First-principles data

formula  case  theory  remark  adsorption energy relative to that on the clean surface (positive = destabilized) [eV]
NH3 adsorbed on Rh(111) precovered with 7.9 NH per nm²  1.01 nm² cell  optB88-vdW//rev-vdW-DF2  the same calculation in rev-vdW-DF2 missed its lab check on clean surfaces; it binds differently on the clean surface  0.77
atomic H adsorbed on Ru(0001) precovered with 1.3 dmbd per nm²  1.59 nm² cell, dmbd: 2,3-dimethylbutadiene  RPBE//rev-vdW-DF2  the same calculation in rev-vdW-DF2 missed its lab check on clean surfaces; the clean surface's cell may differ in width  -0.01
Zn(C2H5)2 adsorbed on Ir(111) precovered with 15.5 Zn per nm²  1.03 nm² cell  RPBE//rev-vdW-DF2  the same calculation in rev-vdW-DF2 missed its lab check on clean surfaces; an adsorbed state may be short-lived; it may split as it lands  0.53
MoO<sub>2</sub>Br<sub>2</sub> on Zn/Mo(110) at an Zn precoverage of 14.3 atoms/nm²  1.12 nm² cell  rev-vdW-DF2  this method missed its lab check on clean surfaces; it may split as it lands  4.11
Ir(EtCp)(cod) adsorbed on Al/Ir-terminated IrAl(110) precovered with 4.5 Al per nm²  1.79 nm² cell, cod: 1,5-cyclooctadiene  rev-vdW-DF2  this method missed its lab check on clean surfaces; it binds differently on the clean surface  -1.83
atomic H adsorbed on Ni/Si-terminated NiSi(111) precovered with 1.9 acac per nm²  1.54 nm² cell, acac: acetylacetonate  r²SCAN+rVV10//rev-vdW-DF2  the same calculation in rev-vdW-DF2 missed its lab check on clean surfaces; the clean surface's cell may differ in width  0.04
Al(CH3)2 adsorbed on Al-terminated θ-CuAl2(001) precovered with 2.2 acac per nm²  1.83 nm² cell, acac: acetylacetonate  rev-vdW-DF2  this method missed its lab check on clean surfaces; the surface itself rearranges; the layer has a lower arrangement that the search missed; the clean surface's cell may differ in width  -0.07
HI adsorbed on (110)-oriented, Al/Ni-terminated NiAl after prior adsorption of 4.3 I atoms per nm²  0.94 nm² cell  rev-vdW-DF2  this method missed its lab check on clean surfaces; an adsorbed state may be short-lived; it binds differently on the clean surface  0.13